indium monoarsenide (InAs), beryllium-for-indium substitution, net charge -1 e; HSE06 (partly with r2SCAN force constants) + T-matrix (remark: not checked against measurements; the defect's scattering is probably a little low; a weak resonance can come from the cell's size); resonance frequency for phonon scattering 2.7 THz
aluminium nitride (AlN), vanadium-for-aluminum substitution, uncharged, 2 unpaired e⁻; r2SCAN + T-matrix (remark: not checked against measurements; leaves out scattering by the defect's spin or reorientation); resonance frequency for phonon scattering 4.6 THz
zinc-blende GaSb (F-43m), C on Ga's site, charge +1; r2SCAN + T-matrix (remark: not checked against measurements; the defect's scattering is probably a little low; a weak resonance can come from the cell's size); resonance frequency for phonon scattering 2.7 THz
zinc blende aluminum monophosphide (F4̄3m, cubic), arsenic-for-aluminum substitution, uncharged; PBEsol (partly with r2SCAN force constants) + T-matrix (remark: not checked against measurements; from a small supercell, whose images affect the defect strongly); resonance frequency for phonon scattering 2.3 THz
cubic diamond (carbon), iron at an interstitial site, +1 charge state with 1 unpaired e⁻; r2SCAN + T-matrix (remark: not checked against measurements; leaves out scattering by the defect's spin or reorientation); resonance frequency for phonon scattering 7.4 THz
cubic BAs (F-43m), W on B's site, charge -1, W relaxed off the site, like an interstitial beside a vacancy; HSE06 (partly with r2SCAN force constants) + T-matrix (remark: not checked against measurements; rough, as its electronic state depends on the k-points; rough, as it relaxed to another structure than r2SCAN's; that move may be an artifact of one k-point); resonance frequency for phonon scattering 2.9 THz
4H-carborundum, molybdenum-for-silicon substitution, +2 charged defect on a quasi-cubic Si site of the 4H lattice; r2SCAN + T-matrix (remark: not checked against measurements; the defect's scattering is probably a little low; a weak resonance can come from the cell's size); resonance frequency for phonon scattering 4.8 THz
gallium monoarsenide (GaAs), potassium-for-gallium substitution, net charge -2, off-centre K in the optimised geometry; r2SCAN + T-matrix (remark: not checked against measurements; the defect's scattering is probably a little low; a weak resonance can come from the cell's size; rough, as an atom is too loosely held to be harmonic); resonance frequency for phonon scattering 1.2 THz
zinc-blende GeSi (F-43m), interstitial Zn, ordered model, neutral; HSE06 (partly with r2SCAN force constants) + T-matrix (remark: not checked against measurements; from a small supercell, whose images affect the defect strongly; the real, disordered material conducts heat much less well); resonance frequency for phonon scattering 2.2 THz
elemental silicon (Si), substitutional tin impurity, uncharged; HSE06 (partly with r2SCAN force constants) + T-matrix (remark: not checked against measurements); resonance frequency for phonon scattering 2.6 THz
wurtzite GaN (P63mc), interstitial Zn, charge +2; PBEsol (partly with r2SCAN force constants) + T-matrix (remark: not checked against measurements; the defect's scattering is probably a little low; a weak resonance can come from the cell's size); resonance frequency for phonon scattering 3.1 THz
magnesium monoxide (MgO), strontium-for-magnesium substitution, uncharged; PBEsol (partly with r2SCAN force constants) + T-matrix (remark: not checked against measurements); resonance frequency for phonon scattering 4.8 THz
c-boron nitride, indium-for-boron substitution, uncharged; HSE06 (partly with r2SCAN force constants) + T-matrix (remark: not checked against measurements; from a small supercell, whose images affect the defect strongly); resonance frequency for phonon scattering 5.3 THz
zinc blende boron monophosphide, germanium-for-phosphorus substitution, net charge -1 e; HSE06 (partly with r2SCAN force constants) + T-matrix (remark: not checked against measurements); resonance frequency for phonon scattering 5.6 THz
indium monophosphide (InP), beryllium-for-indium substitution, net charge -1 e; r2SCAN + T-matrix (remark: not checked against measurements; the defect's scattering is probably a little low; a weak resonance can come from the cell's size); resonance frequency for phonon scattering 3.2 THz
bixbyite diindium trioxide, iron at an interstitial site, q = +3, 5 unpaired spins; r2SCAN + T-matrix (remark: not checked against measurements; the defect's scattering is probably a little low; a weak resonance can come from the cell's size; leaves out scattering by the defect's spin or reorientation); resonance frequency for phonon scattering 1.3 THz